DFT results

With r²SCAN, we obtain for CrRh4 [No. 87] ([100] axis strained by +1%, remaining dimensions unchanged) (remark: without LO-TO splitting) a highest optical phonon frequency at Γ of 215 cm⁻¹.

With HSE06, we obtain for R-niobium(V) oxide ([001] axis strained by -3%, remaining dimensions unchanged) (remark: without LO-TO splitting) a highest optical phonon frequency at Γ of 850 cm⁻¹. Measurements on unstrained Nb2O5 (N, C2/m) find a highest zone-centre phonon of 995 cm⁻¹ (298 K).